Within PBEsol ΔSCF on r2SCAN+rVV10 geometries, a surface O atom (bonded to Si, and to Nb of the adsorbate; 0.1 Å below the adsorbate-free surface's top heavy atom) beside reacted Nb(NtBu)(NEt2)3 (turned into C16H41N4Nb (with H2 from the slab, on O)) on α-cristobalite SiO2(101) with 4.9 single silanols per nm² (coverage 0.61 per nm²) (remark: its lab check passed, but had no case like this; other products may be lower) is found to have a binding energy Eb of the oxygen 1s level with respect to the vacuum level of the surface without adsorbates (calibrated to one measured line) of 536.47 eV and an EB(O 1s) − EB(substrate O 1s) of -1.47 eV.

Within ωB97X-D3(BJ), gaseous NiHCl⁺ (doublet, rearranged, cation of: chlorohydridonickel) is found to have a net atomic charge of nickel in the Hirshfeld scheme of 0.64 e, a net atomic charge of hydrogen in the Hirshfeld scheme of 0.20 e, a net atomic charge of chlorine in the Hirshfeld scheme of 0.16 e, a Hirshfeld spin population ρ_spin(Ni) of 0.98, a Hirshfeld spin population ρ_spin(H) of 0.00 and a Hirshfeld spin population ρ_spin(Cl) of 0.01.

Within DFT-r2SCAN, one excess Mo atom in organosilicate low-k dielectric (SiCOH) with 1/4 of bridges as CH₂ (charge state q = 0, arithmetic mean over cells) (remark: the glass is a bond-switching model) is found to have a Bader net charge qB of Mo at the top of the migration barrier of 0.91 e, a M_tot (migration transition state) of 2.7 Bohr magnetons, a nearest-neighbor distance of Mo at the transition state of migration of 1.76 angstrom and a glass strain energy at the top of the migration barrier of 6.15 eV.

A Zn atom (bonded to 4 O; 3.74 Å from the defect) at interstitial H (charge -1; as a hydroxyl; nearest metals In at 2.4 Å, In at 2.7 Å, In at 2.7 Å, In at 2.7 Å and In at 2.8 Å) in amorphous ternary oxide containing indium and zinc in a mole ratio of 5 to 1 was studied in HSE06 on r2SCAN geometries (remark: such values missed their lab check; a learned potential made the glass; it may ionize in a larger cell; metals trap two of the electrons, and in HSE06 such forms are almost never as stable as charge +1), where its C_Q(⁶⁷Zn) equals -26.2 MHz.

Within ωB97M-V//ωB97X-D3(BJ), SiHClI₂⁺(g) dissociating from its rearranged geometry to SiClI₂⁺(g) and H(g) (remark: not checked against measurements) is found to have a dissociation energy at 0 K of 1.64 eV.

An O atom (bonded to 1 In and 2 Ga; 3.11 Å from the defect) at interstitial H (charge -1; as a hydroxyl; nearest metals Ga at 2.4 Å, Ga at 2.4 Å, Ga at 2.4 Å, Ga at 2.5 Å and Ga at 2.8 Å) in amorphous In-Ga-Zn-O (In:Ga:Zn = 1:4:1) was studied in DFT-r2SCAN (remark: such values missed their lab check; a learned potential made the glass; it may ionize in a larger cell; metals trap two of the electrons, and in HSE06 such forms are almost never as stable as charge +1), where its ¹⁷O quadrupolar coupling constant C_Q equals 5.35 MHz and its quadrupole asymmetry parameter η equals 0.26.

One impact of a neutral 5 eV Ar atom on (0001) face of graphite (incident axis tilted 45° from the surface normal, two top-layer C atoms 1.90 and 0.92 Å off axis, slab T = 0 K, at the time step of largest force on the projectile) was studied in PBEsol on r2SCAN geometries (remark: not checked against measurements; one trajectory, not a mean), where its PE vs. resting slab + distant projectile equals 1.58 eV.

Within transition-state theory on r2SCAN+rVV10, tetrakis(dimethylamido)zirconium adsorbed on TiN(100) (clean surface) (cell footprint 1.16 nm²) (remark: not checked against measurements) is found to have an Arrhenius E_des for intact molecular desorption at 250 °C of 3.08 eV, a log10 of the prefactor of molecular desorption in s⁻¹ at 250 °C of 23.9, a log10(k_des/s⁻¹) for molecular desorption at 150 °C of -12.9, a log10(k_des/s⁻¹) for molecular desorption at 250 °C of -5.8, a log10(k_des/s⁻¹) for molecular desorption at 350 °C of -1.1 and a log10(k_des/s⁻¹) for molecular desorption at 450 °C of 2.3.